First-principles data

| compound | system | functional | remark | activation barrier from the adsorbed reactant [eV] | energy of the transition state relative to the gas-phase reactant [eV] |
|---|---|---|---|---|---|
| reaction Ru(Me-amd)2(CO)2* → Ru(CH3NC(CH3)NCH2)(Me-amd)(CO)2* + H* on Ru(10-15) | Me-amd: N,N'-dimethylacetamidinate | optB88-vdW//rev-vdW-DF2 | the same calculation in rev-vdW-DF2 missed its lab check; DFT didn't follow the whole path | 0.87 | -4.67 |